Relaxed structures from a DFT study of Mo(PhMe) adsorbed on Mo(110) precovered with 9.1 O per nm²

They can include metastable forms and reference structures, such as a clean host or a free molecule. Learned potentials proposed many of the starting structures, and made any amorphous part.

A slab (C7H8Mo101O16), relaxed in rev-vdW-DF2 with the first 50 atoms held:
132
Lattice="13.6343 0 0 -4.5448 12.8545 0 0 0 25" pbc="T T F"
Mo 0 0 6
Mo 2.727 0 6
Mo 5.454 0 6
Mo 8.181 0 6
Mo 10.907 0 6
Mo -0.909 2.571 6
Mo 1.818 2.571 6
Mo 4.545 2.571 6
Mo 7.272 2.571 6
Mo 9.998 2.571 6
Mo -1.818 5.142 6
Mo 0.909 5.142 6
Mo 3.636 5.142 6
Mo 6.363 5.142 6
Mo 9.089 5.142 6
Mo -2.727 7.713 6
Mo 0 7.713 6
Mo 2.727 7.713 6
Mo 5.454 7.713 6
Mo 8.181 7.713 6
Mo -3.636 10.284 6
Mo -0.909 10.284 6
Mo 1.818 10.284 6
Mo 4.545 10.284 6
Mo 7.272 10.284 6
Mo 0.909 1.286 8.226
Mo 3.636 1.286 8.226
Mo 6.363 1.286 8.226
Mo 9.089 1.286 8.226
Mo 11.816 1.286 8.226
Mo 0 3.856 8.226
Mo 2.727 3.856 8.226
Mo 5.454 3.856 8.226
Mo 8.181 3.856 8.226
Mo 10.907 3.856 8.226
Mo -0.909 6.427 8.226
Mo 1.818 6.427 8.226
Mo 4.545 6.427 8.226
Mo 7.272 6.427 8.226
Mo 9.999 6.427 8.226
Mo -1.818 8.998 8.226
Mo 0.909 8.998 8.226
Mo 3.636 8.998 8.226
Mo 6.363 8.998 8.226
Mo 9.089 8.998 8.226
Mo -2.727 11.569 8.226
Mo 0 11.569 8.226
Mo 2.727 11.569 8.226
Mo 5.454 11.569 8.226
Mo 8.181 11.569 8.226
Mo 0.013 0.011 10.448
Mo 2.735 0.002 10.398
Mo 10.904 0.018 10.445
Mo 1.812 2.573 10.415
Mo 0.883 5.152 10.436
Mo -0.019 7.714 10.443
Mo 5.454 7.726 10.449
Mo 8.171 7.715 10.441
Mo -0.904 10.266 10.44
Mo 9.981 10.306 10.443
Mo 8.177 0.015 10.46
Mo -0.898 2.57 10.482
Mo 4.523 2.562 10.472
Mo 7.273 2.567 10.461
Mo 10.011 2.566 10.469
Mo -1.803 5.131 10.46
Mo 3.622 5.131 10.488
Mo 6.343 5.125 10.478
Mo 9.093 5.14 10.49
Mo -2.711 7.718 10.467
Mo 2.706 7.707 10.479
Mo 1.823 10.271 10.48
Mo 4.546 10.281 10.469
Mo 7.274 10.293 10.481
Mo 0.921 12.835 10.498
Mo 0.95 1.227 12.635
Mo 3.593 1.359 12.65
Mo 9.966 6.404 12.645
Mo 1.8 6.457 12.631
Mo 4.566 6.458 12.628
Mo -1.877 9.016 12.634
Mo -2.648 11.541 12.558
Mo 5.45 11.617 12.598
Mo 6.411 1.308 12.66
Mo 11.789 1.258 12.66
Mo 0.041 3.81 12.661
Mo 2.682 3.909 12.663
Mo 8.159 3.887 12.658
Mo 10.888 3.863 12.691
Mo 7.163 6.52 12.67
Mo 9.086 8.911 12.676
Mo 6.345 9.035 12.689
Mo 0.865 9.051 12.706
Mo 2.733 11.493 12.703
Mo -0.041 11.645 12.669
Mo 8.149 11.586 12.711
Mo 9.102 1.304 12.779
Mo 5.507 3.77 12.799
Mo -0.913 6.411 12.753
Mo 3.663 8.958 12.766
O 4.934 0.436 13.822
O -0.363 2.148 13.814
O 9.553 4.795 13.847
O 3.199 5.55 13.806
O 7.726 0.284 13.864
O 10.492 2.196 13.906
O 4.035 2.961 13.868
O -1.275 4.782 13.876
O 6.789 4.862 13.865
O 8.624 7.299 13.858
O -0.569 8.072 13.873
O 2.244 8.071 13.854
O 4.966 10.062 13.851
O 1.269 10.694 13.893
O -3.958 12.41 13.917
O 7.823 9.903 13.979
Mo 9.771 10.492 14.745
H -2.271 7.003 15.554
H -1.155 9.221 15.634
H 9.644 6.823 16.008
C -2.094 9.661 15.968
H -1.317 11.705 15.978
C -2.174 11.071 16.209
C 10.59 7.315 16.269
C 10.45 8.805 16.316
C 9.23 9.413 16.696
C -3.364 11.633 16.729
H 8.342 8.789 16.808
H -3.44 12.715 16.845
C 9.125 10.83 16.922
H 10.901 6.955 17.264
H 8.184 11.267 17.252

A slab (C7H8Mo101O16), relaxed in rev-vdW-DF2 with the first 50 atoms held:
132
Lattice="13.6343 0 0 -4.5448 12.8545 0 0 0 25" pbc="T T F"
Mo 0 0 6
Mo 2.727 0 6
Mo 5.454 0 6
Mo 8.181 0 6
Mo 10.907 0 6
Mo -0.909 2.571 6
Mo 1.818 2.571 6
Mo 4.545 2.571 6
Mo 7.272 2.571 6
Mo 9.998 2.571 6
Mo -1.818 5.142 6
Mo 0.909 5.142 6
Mo 3.636 5.142 6
Mo 6.363 5.142 6
Mo 9.089 5.142 6
Mo -2.727 7.713 6
Mo 0 7.713 6
Mo 2.727 7.713 6
Mo 5.454 7.713 6
Mo 8.181 7.713 6
Mo -3.636 10.284 6
Mo -0.909 10.284 6
Mo 1.818 10.284 6
Mo 4.545 10.284 6
Mo 7.272 10.284 6
Mo 0.909 1.286 8.226
Mo 3.636 1.286 8.226
Mo 6.363 1.286 8.226
Mo 9.089 1.286 8.226
Mo 11.816 1.286 8.226
Mo 0 3.856 8.226
Mo 2.727 3.856 8.226
Mo 5.454 3.856 8.226
Mo 8.181 3.856 8.226
Mo 10.907 3.856 8.226
Mo -0.909 6.427 8.226
Mo 1.818 6.427 8.226
Mo 4.545 6.427 8.226
Mo 7.272 6.427 8.226
Mo 9.999 6.427 8.226
Mo -1.818 8.998 8.226
Mo 0.909 8.998 8.226
Mo 3.636 8.998 8.226
Mo 6.363 8.998 8.226
Mo 9.089 8.998 8.226
Mo -2.727 11.569 8.226
Mo 0 11.569 8.226
Mo 2.727 11.569 8.226
Mo 5.454 11.569 8.226
Mo 8.181 11.569 8.226
Mo 2.735 0.003 10.406
Mo 8.204 0.003 10.449
Mo 1.822 2.572 10.423
Mo 7.269 2.566 10.435
Mo 10.007 2.593 10.424
Mo 0.892 5.151 10.434
Mo -0.023 7.708 10.44
Mo 8.188 7.717 10.43
Mo -0.911 10.263 10.441
Mo 9.982 10.309 10.44
Mo 0.002 0.02 10.477
Mo 10.911 0.011 10.477
Mo 4.55 2.548 10.487
Mo -0.889 2.575 10.46
Mo -1.798 5.125 10.47
Mo 3.627 5.134 10.496
Mo 6.349 5.134 10.477
Mo 9.084 5.15 10.495
Mo -2.708 7.714 10.472
Mo 2.701 7.702 10.477
Mo 5.449 7.721 10.47
Mo 1.815 10.26 10.454
Mo 4.545 10.273 10.476
Mo 7.259 10.297 10.499
Mo 0.921 12.833 10.5
Mo 0.945 1.23 12.645
Mo 9.067 1.405 12.607
Mo 1.815 6.447 12.64
Mo 9.958 6.404 12.648
Mo -1.88 9.02 12.628
Mo 2.714 11.422 12.636
Mo -2.645 11.545 12.569
Mo 6.448 1.262 12.695
Mo 11.713 1.313 12.686
Mo 3.619 1.359 12.665
Mo 5.565 3.73 12.705
Mo 0.049 3.805 12.653
Mo 8.241 3.826 12.694
Mo 2.696 3.901 12.674
Mo 10.92 3.857 12.659
Mo -0.88 6.426 12.748
Mo 4.59 6.395 12.664
Mo 7.194 6.48 12.7
Mo 9.091 8.899 12.664
Mo 0.862 9.033 12.697
Mo 6.351 9.056 12.658
Mo -0.033 11.647 12.671
Mo 5.388 11.687 12.728
Mo 3.658 8.948 12.783
Mo 8.198 11.549 12.773
O 8.095 0.077 13.763
O 4.987 0.431 13.842
O -0.388 2.169 13.816
O -1.302 4.769 13.839
O 3.148 5.529 13.825
O 4.061 2.964 13.851
O 9.566 4.759 13.87
O 5.95 5.397 13.862
O 8.618 7.285 13.873
O -0.584 8.081 13.878
O 2.239 8.061 13.864
O 5.018 9.957 13.881
O 1.264 10.683 13.887
O -3.898 12.44 13.944
O 6.836 12.538 13.909
O 7.849 9.854 13.993
Mo 9.721 10.529 14.778
H -2.246 7.05 15.501
H -1.165 9.301 15.651
H 9.687 6.816 16.002
C -2.118 9.709 15.987
H -1.406 11.772 16.041
C 10.625 7.333 16.239
C 10.442 8.817 16.304
C -2.24 11.105 16.267
C 9.208 9.384 16.704
H 8.337 8.732 16.795
C -3.454 11.629 16.774
H -3.562 12.707 16.902
C 9.056 10.79 16.951
H 10.976 6.974 17.222
H 8.099 11.196 17.273

A slab (C7H8Mo101O16), relaxed in rev-vdW-DF2 with the first 50 atoms held:
132
Lattice="13.6343 0 0 -4.5448 12.8545 0 0 0 25" pbc="T T F"
Mo 0 0 6
Mo 2.727 0 6
Mo 5.454 0 6
Mo 8.181 0 6
Mo 10.907 0 6
Mo -0.909 2.571 6
Mo 1.818 2.571 6
Mo 4.545 2.571 6
Mo 7.272 2.571 6
Mo 9.998 2.571 6
Mo -1.818 5.142 6
Mo 0.909 5.142 6
Mo 3.636 5.142 6
Mo 6.363 5.142 6
Mo 9.089 5.142 6
Mo -2.727 7.713 6
Mo 0 7.713 6
Mo 2.727 7.713 6
Mo 5.454 7.713 6
Mo 8.181 7.713 6
Mo -3.636 10.284 6
Mo -0.909 10.284 6
Mo 1.818 10.284 6
Mo 4.545 10.284 6
Mo 7.272 10.284 6
Mo 0.909 1.286 8.226
Mo 3.636 1.286 8.226
Mo 6.363 1.286 8.226
Mo 9.089 1.286 8.226
Mo 11.816 1.286 8.226
Mo 0 3.856 8.226
Mo 2.727 3.856 8.226
Mo 5.454 3.856 8.226
Mo 8.181 3.856 8.226
Mo 10.907 3.856 8.226
Mo -0.909 6.427 8.226
Mo 1.818 6.427 8.226
Mo 4.545 6.427 8.226
Mo 7.272 6.427 8.226
Mo 9.999 6.427 8.226
Mo -1.818 8.998 8.226
Mo 0.909 8.998 8.226
Mo 3.636 8.998 8.226
Mo 6.363 8.998 8.226
Mo 9.089 8.998 8.226
Mo -2.727 11.569 8.226
Mo 0 11.569 8.226
Mo 2.727 11.569 8.226
Mo 5.454 11.569 8.226
Mo 8.181 11.569 8.226
Mo 2.734 0.006 10.4
Mo 7.281 2.545 10.438
Mo 1.804 2.579 10.43
Mo 0.889 5.154 10.441
Mo -2.683 7.715 10.438
Mo -0.007 7.72 10.434
Mo 8.189 7.705 10.412
Mo -0.896 10.266 10.433
Mo 9.993 10.293 10.448
Mo -0.002 0.019 10.475
Mo 10.903 0.005 10.494
Mo -0.915 2.591 10.492
Mo 4.538 2.561 10.479
Mo 10.011 2.562 10.46
Mo -1.802 5.139 10.457
Mo 3.628 5.139 10.498
Mo 6.376 5.132 10.493
Mo 9.112 5.142 10.462
Mo 2.702 7.712 10.475
Mo 5.453 7.718 10.465
Mo 1.827 10.268 10.466
Mo 4.543 10.264 10.467
Mo 7.256 10.286 10.49
Mo 0.917 12.837 10.493
Mo 3.644 12.847 10.459
Mo 0.931 1.224 12.648
Mo 8.169 3.809 12.62
Mo 1.828 6.468 12.636
Mo 9.95 6.455 12.622
Mo 9.155 8.902 12.573
Mo -1.845 9.005 12.64
Mo -2.612 11.553 12.562
Mo 6.413 1.283 12.679
Mo 9.045 1.336 12.744
Mo 11.732 1.26 12.728
Mo 3.604 1.368 12.656
Mo 5.537 3.739 12.716
Mo 0.027 3.823 12.669
Mo 10.886 3.843 12.71
Mo 2.674 3.91 12.682
Mo -0.891 6.426 12.715
Mo 4.585 6.394 12.65
Mo 7.246 6.428 12.685
Mo 6.479 8.97 12.675
Mo 0.882 9.053 12.702
Mo 2.771 11.472 12.665
Mo 5.464 11.615 12.709
Mo 8.235 11.552 12.746
Mo -0.02 11.652 12.662
Mo 3.717 8.97 12.799
O 4.947 0.43 13.832
O -0.351 2.174 13.837
O 5.898 5.445 13.846
O 8.71 5.358 13.804
O 3.139 5.543 13.829
O 7.783 0.243 13.863
O 10.398 2.282 13.928
O 4.041 2.972 13.856
O -1.364 4.815 13.862
O -0.535 8.057 13.875
O 2.278 8.09 13.851
O 5.13 9.898 13.874
O 1.305 10.696 13.872
O 6.878 12.454 13.921
O 7.947 9.811 13.974
O -3.887 12.382 13.958
Mo 9.851 10.415 14.723
H -2.322 6.91 15.443
H -1.117 9.103 15.656
H 9.609 6.745 15.976
C -2.055 9.553 15.976
H -1.25 11.584 16.041
C 10.576 7.217 16.2
C -2.12 10.958 16.246
C 10.463 8.709 16.285
C 9.251 9.33 16.663
C -3.318 11.534 16.727
H 8.35 8.719 16.752
H -3.385 12.617 16.841
C 9.154 10.745 16.885
H 10.927 6.821 17.168
H 8.208 11.195 17.18

A slab (C7H8Mo101O16), relaxed in rev-vdW-DF2 with the first 50 atoms held:
132
Lattice="13.6343 0 0 -4.5448 12.8545 0 0 0 25" pbc="T T F"
Mo 0 0 6
Mo 2.727 0 6
Mo 5.454 0 6
Mo 8.181 0 6
Mo 10.907 0 6
Mo -0.909 2.571 6
Mo 1.818 2.571 6
Mo 4.545 2.571 6
Mo 7.272 2.571 6
Mo 9.998 2.571 6
Mo -1.818 5.142 6
Mo 0.909 5.142 6
Mo 3.636 5.142 6
Mo 6.363 5.142 6
Mo 9.089 5.142 6
Mo -2.727 7.713 6
Mo 0 7.713 6
Mo 2.727 7.713 6
Mo 5.454 7.713 6
Mo 8.181 7.713 6
Mo -3.636 10.284 6
Mo -0.909 10.284 6
Mo 1.818 10.284 6
Mo 4.545 10.284 6
Mo 7.272 10.284 6
Mo 0.909 1.286 8.226
Mo 3.636 1.286 8.226
Mo 6.363 1.286 8.226
Mo 9.089 1.286 8.226
Mo 11.816 1.286 8.226
Mo 0 3.856 8.226
Mo 2.727 3.856 8.226
Mo 5.454 3.856 8.226
Mo 8.181 3.856 8.226
Mo 10.907 3.856 8.226
Mo -0.909 6.427 8.226
Mo 1.818 6.427 8.226
Mo 4.545 6.427 8.226
Mo 7.272 6.427 8.226
Mo 9.999 6.427 8.226
Mo -1.818 8.998 8.226
Mo 0.909 8.998 8.226
Mo 3.636 8.998 8.226
Mo 6.363 8.998 8.226
Mo 9.089 8.998 8.226
Mo -2.727 11.569 8.226
Mo 0 11.569 8.226
Mo 2.727 11.569 8.226
Mo 5.454 11.569 8.226
Mo 8.181 11.569 8.226
Mo 8.172 0.01 10.447
Mo 1.823 2.568 10.427
Mo 7.262 2.568 10.442
Mo 0.891 5.156 10.446
Mo 8.185 7.722 10.426
Mo -0.915 10.261 10.423
Mo 1.812 10.253 10.429
Mo 9.983 10.305 10.44
Mo -1.804 12.848 10.407
Mo 0.008 0.019 10.466
Mo 10.904 0.016 10.486
Mo 4.544 2.543 10.486
Mo -0.893 2.582 10.472
Mo 10.003 2.592 10.46
Mo -1.797 5.141 10.455
Mo 3.625 5.13 10.505
Mo 6.346 5.142 10.472
Mo 9.088 5.158 10.486
Mo -2.709 7.718 10.465
Mo -0.019 7.722 10.46
Mo 2.706 7.708 10.484
Mo 5.439 7.729 10.472
Mo 4.537 10.283 10.468
Mo 7.254 10.301 10.493
Mo 0.908 12.826 10.485
Mo 0.961 1.216 12.647
Mo 1.812 6.424 12.641
Mo -1.888 9.017 12.635
Mo 6.322 9.073 12.648
Mo -2.625 11.538 12.561
Mo 2.71 11.479 12.581
Mo 0.007 11.599 12.643
Mo 3.64 1.326 12.664
Mo 6.47 1.297 12.698
Mo 11.774 1.282 12.71
Mo 9.084 1.477 12.67
Mo 5.53 3.738 12.695
Mo 0.031 3.789 12.661
Mo 2.687 3.879 12.679
Mo 8.153 3.898 12.671
Mo 10.891 3.871 12.705
Mo -0.946 6.391 12.748
Mo 4.577 6.405 12.667
Mo 9.948 6.404 12.651
Mo 7.176 6.536 12.693
Mo 9.083 8.909 12.657
Mo 0.823 9.036 12.668
Mo 5.398 11.755 12.711
Mo 3.582 9.006 12.803
Mo 8.203 11.544 12.76
O 3.598 12.842 13.749
O 5.047 0.326 13.825
O -0.312 2.155 13.848
O 5.957 5.397 13.848
O 3.141 5.516 13.826
O -0.558 8.059 13.849
O 4.989 10.004 13.843
O 10.473 2.243 13.926
O 4.058 2.926 13.854
O -1.276 4.762 13.882
O 9.491 4.79 13.866
O 8.602 7.301 13.871
O 2.177 8.068 13.851
O -3.881 12.412 13.946
O 6.867 12.492 13.926
O 7.847 9.864 13.989
Mo 9.748 10.497 14.763
H -2.39 6.964 15.506
H -1.198 9.162 15.641
C -2.129 9.619 15.972
H -1.325 11.653 16.005
H 9.553 6.808 16.059
C -2.186 11.025 16.238
C 10.518 7.289 16.264
C 10.398 8.78 16.317
C 9.191 9.405 16.709
C -3.372 11.607 16.746
H 8.293 8.794 16.814
C 9.102 10.822 16.932
H -3.431 12.69 16.86
H 10.886 6.925 17.238
H 8.164 11.275 17.249
